DFT results

r²SCAN predicts that an extra W atom in phosphosilicate glass with one P to eight Si (charge +1, Fermi level at mid-gap, mean over cells' lowest sites) (remark: not checked against measurements; the glass is a bond-switching model) has a solution energy (against bulk W) of 3.77 eV and a solution energy (against a free W atom) of -4.15 eV.
rev-vdW-DF2 on r²SCAN+rVV10 geometries gives one H2O molecule in amorphous In2O3 (at one cell's lowest site, centred 1 Å from the nearest atom of the undisturbed glass, closest contact H to O 1.32 Å) (remark: not checked against measurements; a learned potential made the glass; bonds of the glass change; for the intact gas, which may also react with the glass) a solution energy (from the free gas, negative if bound) of 0.34 eV.
optB86b-vdW on r²SCAN geometries gives Sn on Ti's site in TiB2 [P6/mmm] (rich limits set by the pure elements or spontaneous vacancies, ignoring other compounds) (remark: not checked against measurements; may not be converged with the cell's size) a solution energy (Ti-rich, Sn from bulk Sn) of 7.70 eV and a solution energy (B-rich, Sn from bulk Sn) of 4.41 eV.
optB86b-vdW on r²SCAN geometries predicts that a cadmium atom occupying a molybdenum lattice site in MoC [P-6m2] (remark: not checked against measurements) has a solution energy (against bulk Cd and bulk Mo) of 5.34 eV.
RPBE on rescaled r²SCAN geometries predicts that B trapped at a vacancy of V in VSi2 [P6222] (B next to 4 Si and 3 V, including the vacancy's formation, B taken from α-rhombohedral B, removed V referred to the pure element) (remark: not checked against measurements) has a solution energy (without zero-point energy) of 3.91 eV.
r²SCAN gives a calcium atom occupying a nickel lattice site in NiSi2 [Fm-3m] (remark: not checked against measurements) a solution energy (against bulk Ca and bulk Ni) of 6.08 eV.
optB86b-vdW on r²SCAN geometries gives a potassium atom occupying a silicon lattice site in Mo3Si [Pm-3n] (remark: not checked against measurements) a solution energy (against bulk K and bulk Si) of 8.48 eV.
RPBE on r²SCAN geometries gives a zirconium atom occupying a tantalum lattice site in Ta5N6 [P6_3/mcm] (most favorable crystallographically distinct site) (remark: not checked against measurements) a solution energy (against bulk Zr and bulk Ta) of -1.66 eV.
rev-vdW-DF2 on r²SCAN+rVV10 geometries gives one H2O molecule in glassy Na2Si2O5 (guest in the most stable position of one cell, its centre 0.79 Å from the nearest atom of the empty glass, nearest guest–host pair H–O at 1.51 Å) (remark: not checked against measurements; a learned potential made the glass; bonds of the glass change; for the intact gas, which may also react with the glass) a solution energy (from the free gas, negative if bound) of -0.90 eV.
r²SCAN gives an osmium atom occupying a carbon lattice site in TaC [Fm-3m] (remark: not checked against measurements) a solution energy (against bulk Os and diamond) of 6.83 eV.
optB86b-vdW on r²SCAN geometries predicts that an osmium atom occupying a silicon lattice site in RhSi [Pnma] (chemical potentials bounded by the elemental phases or spontaneous vacancy formation, competing compounds not considered) (remark: not checked against measurements) has a solution energy (Rh-rich, Os from bulk Os) of 2.71 eV and a solution energy (Si-rich, Os from bulk Os) of 4.28 eV.
r²SCAN predicts that one O atom captured by the Ru monovacancy in RuTi [Pm-3m] (O coordination: 1 Ru + 4 Ti, incl. E_f of the Ru vacancy, μ_O from O2(g), μ_Ru from elemental Ru) (remark: not checked against measurements) has a solution energy (without zero-point energy) of -1.24 eV and a solution energy (with zero-point energy) of -1.20 eV.
r²SCAN predicts that F trapped at a vacancy of B in TaB2 [P6/mmm] (F next to 1 B, including the vacancy's formation, F taken from HF with release of H2, removed B referred to the pure element) (remark: not checked against measurements; the real crystal is probably full of vacancies, unlike this ideal one) has a solution energy (without zero-point energy) of 3.65 eV and a solution energy (with zero-point energy) of 3.61 eV.
DD-PBE0 on r²SCAN geometries predicts that Co_i in amorphous LaAlO3 (for q = 0, averaged over cells with only the lowest-energy site of each counted) (remark: not checked against measurements; a learned potential made the glass) has a solution energy (against a free Co atom) of -1.03 eV.
PBEsol on r²SCAN geometries predicts that an osmium atom occupying a platinum lattice site in PtAl2 [Fm-3m] (chemical potentials bounded by the elemental phases or spontaneous vacancy formation, competing compounds not considered) (remark: not checked against measurements) has a solution energy (Pt-rich, Os from bulk Os) of 2.25 eV and a solution energy (Al-rich, Os from bulk Os) of -0.35 eV.
r²SCAN predicts that Ir_i in amorphous SrTiO3 (+1 charge state, Fermi level at the middle of the gap, averaged over supercells using the most stable site in each) (remark: not checked against measurements; a learned potential made the glass) has a solution energy (against bulk Ir) of 2.19 eV and a solution energy (against a free Ir atom) of -4.92 eV.